Computed values

With r²SCAN+rVV10, we obtain for tetragonal HgI2(001)/scheelite HfGeO4(001) an ideal work of separation of 0.199 J m-2, a shortest interatomic distance across the interface of 3.27 angstrom and an interface dipole barrier of -0.0517 eV.

Calculations on cubic ZnTe(110)/orthorhombic GeSe(001) with r²SCAN+rVV10 yield an ideal work of separation of 0.273 J m-2, a shortest interatomic distance across the interface of 2.48 angstrom and an interface dipole barrier of 0.0764 eV.

Calculations on chalcopyrite AgInTe2(001)/cubic Si(110), fit 4 with r²SCAN+rVV10 yield an ideal work of separation of 1.51 J m-2, a shortest interatomic distance across the interface of 2.48 angstrom and an interface dipole barrier of 0.406 eV.

Calculations on trigonal BaMg2Sb2(0001)/cubic SrF2(111) with r²SCAN+rVV10 yield an ideal work of separation of 0.639 J m-2, a shortest interatomic distance across the interface of 1.98 angstrom and an interface dipole barrier of 0.558 eV.

Calculations on rhombohedral RbLaSe2(10-14)/cubic GaAs(110) with r²SCAN+rVV10 yield an ideal work of separation of 0.354 J m-2, a shortest interatomic distance across the interface of 2.52 angstrom and an interface dipole barrier of -1.14 eV.

Calculations on monoclinic InNbO4(010)/tetragonal AgInS2(101) with r²SCAN+rVV10 yield an ideal work of separation of 0.763 J m-2, a shortest interatomic distance across the interface of 2.09 angstrom and an interface dipole barrier of -0.588 eV.

With r²SCAN+rVV10, we obtain for monoclinic As2Te3(100)/cubic BaO(100) an ideal work of separation of 0.290 J m-2, a shortest interatomic distance across the interface of 2.34 angstrom and an interface dipole barrier of 1.46 eV.

Calculations on Pnma BaI2(001) on P42/mnm TiO2(101) with r²SCAN+rVV10 yield an ideal work of separation of 0.623 J m-2, a shortest interatomic distance across the interface of 2.70 angstrom and an interface dipole barrier of -0.427 eV.

With r²SCAN+rVV10, we obtain for I4/mmm TiH2(101) on P63/mmc Ti(10-11) an ideal work of separation of 3.42 J m-2, a shortest interatomic distance across the interface of 1.86 angstrom and a CPD of 0.00960 eV.

Calculations on Cmcm Y3Ge4(001) on Pnma Sr2Sn(001) with r²SCAN+rVV10 (remark: this method failed a lab check: work of separation) yield an ideal work of separation of 1.28 J m-2.

Calculations on trigonal SnS2(0001)/orthorhombic AlGaN2(110) [wurtzite (10-10)] with r²SCAN+rVV10 yield an ideal work of separation of 0.467 J m-2, a shortest interatomic distance across the interface of 1.76 angstrom and an interface dipole barrier of 0.349 eV.

Calculations on F-43m CdS(110) on F-43m BN(110) with r²SCAN+rVV10 yield an ideal work of separation of 0.262 J m-2, a shortest interatomic distance across the interface of 2.11 angstrom and an interface dipole barrier of -0.458 eV.

With r²SCAN+rVV10, we obtain for cubic antiperovskite Na3OCl(110)/tetragonal CuInS2(110) an ideal work of separation of 1.02 J m-2, a shortest interatomic distance across the interface of 2.02 angstrom and an interface dipole barrier of -2.65 eV.

With r²SCAN+rVV10, we obtain for Pbca ZnSb(100) on I-4 ZnIn2Se4(001) an ideal work of separation of 0.685 J m-2, a shortest interatomic distance across the interface of 2.41 angstrom and an interface dipole barrier of -0.158 eV.

Calculations on B3 BeTe(110)/tetragonal CuGaSe2(110) with r²SCAN+rVV10 yield an ideal work of separation of 1.17 J m-2, a shortest interatomic distance across the interface of 2.20 angstrom and an interface dipole barrier of -0.0627 eV.

Calculations on tetragonal CuAl2(101)/orthorhombic LaAsTe(001) with r²SCAN+rVV10 (remark: this method failed a lab check: work of separation) yield an ideal work of separation of 1.16 J m-2.

Calculations on bct In(101)/hexagonal ZrNi3(0001) with r²SCAN+rVV10 yield an ideal work of separation of 2.71 J m-2, a shortest interatomic distance across the interface of 2.59 angstrom and a CPD of -0.772 eV.

Calculations on body-centered cubic Li(100)/tetragonal Cr5B3(101), fit 3 with r²SCAN+rVV10 yield an ideal work of separation of 2.65 J m-2, a shortest interatomic distance across the interface of 2.09 angstrom and a CPD of -1.83 eV.

Calculations on hexagonal Ti2GaC(0001)/hexagonal Hf(0001) with r²SCAN+rVV10 yield an ideal work of separation of 4.28 J m-2, a shortest interatomic distance across the interface of 2.94 angstrom and a CPD of 0.0225 eV.

With r²SCAN+rVV10, we obtain for the Pd(001)/HfO2(−111) (baddeleyite structure) interface (remark: this method failed a lab check: a work of adhesion's change between two substrates) an ideal work of separation of 1.36 J m-2, an interfacial work of adhesion (bounded above by 2γ of the metal) of 1.36 J m-2 and a contact angle of 110 degrees.

With r²SCAN+rVV10, we obtain for Fm-3m Pt(100) on Pa-3 RuTe2(100) (remark: this method failed a lab check: work of separation) an ideal work of separation of 2.55 J m-2.

With r²SCAN+rVV10, we obtain for I4/mmm MoSi2(001) on I-42m Cu2ZnSiTe4(001) (remark: this method failed a lab check: work of separation) an ideal work of separation of 1.03 J m-2.

With r²SCAN+rVV10, we obtain for trigonal ZrS2(0001)/cubic CaTe(100) an ideal work of separation of 0.305 J m-2, a shortest interatomic distance across the interface of 3.13 angstrom and an interface dipole barrier of 0.484 eV.

With r²SCAN+rVV10, we obtain for cubic CoSi(110)/TiSi2(010) (Fddd) an ideal work of separation of 2.93 J m-2, a shortest interatomic distance across the interface of 2.18 angstrom and a CPD of 0.637 eV.